Calculated properties

Task: estimate the PBEsol result for a neutral vacancy on the titanium sublattice (V_Ti) in orthorhombic BaTiO3 (30-atom simulation cell).
Answer: calculated maximum bandgap in the neighbourhood of the Fermi energy 2.424 eV and calculated HOMO-LUMO gap 0.000 eV
Measurements on BaTiO3 (perovskite) find a band gap of 3.2 eV (approximate, undoped).

Task: estimate the HSE06@PBE result for Zn2SSe (C222, orthorhombic) ((110) biaxial strain ε = +0.75% (a {100} plane of the underlying cubic structure)).
Answer: calculated maximum bandgap in the neighbourhood of the Fermi energy 2.442 eV and calculated HOMO-LUMO gap 2.442 eV